First-principles data

| Crystal | Space group | Functional | Remark | Result |
|---|---|---|---|---|
| Mo2Ru3Ni | P-6m2 | PBEsol | - | a 2.721 Å; lattice parameter c 12.74 Å; ρ 11.26 g/cm3; average nearest-neighbour interatomic distance 2.616 Å; d_min(Ru–first shell) 2.565 Å; d_max from Ru to its first coordination shell 2.721 Å |
| Mo2 Ni1 Rh1 | Pmmm | BEEF-vdW | - | V/N 14.1 A^3/atom |
| ordered InP0.625Sb0.375 | Pm | r2SCAN | - | V/N 29.0 A^3/atom |
| Rh1 Ta1 Ti1 V1 | F-43m | HSE06 | - | computed band gap E_g 0.00 eV |
| Al1 Cd1 Sb1 Te1 | R3m | TASK | - | computed minimum direct energy gap 2.267 eV |
| Ge2 In1 | C2/m | HSE06 | doubtful | lowest optical-branch frequency at the BZ center (negative for an imaginary mode) 50.69 cm^-1 |
| InAlSb2 | P-4m2 | HSE06 | - | computed minimum direct energy gap 1.194 eV |
| VAu3 | I4/mmm | SevenNet-l3i5 (machine-learned potential) | not the ground state; doubtful: it relaxed to a cell whose proportions differ from the given one's by over 8% | bulk modulus B 129 GPa |
| ordered PtAl0.75Ga0.25 | Im-3m | vdW-DF3-opt2 | - | E_form -0.79 eV per atom |
| As2S5 | Fdd2 | HSE06 | - | computed minimum direct energy gap 3.213 eV; hole effective mass (harmonic mean over directions) 0.812 mₑ |
| N1 V1 Zr2 | Immm | HISS | - | computed band gap E_g 0.00 eV |
| K2 Na2 Se1 Te1 | P4mm | PET-MAD-S 1.6 (machine-learned potential) | - | V/N 31.6 A^3/atom |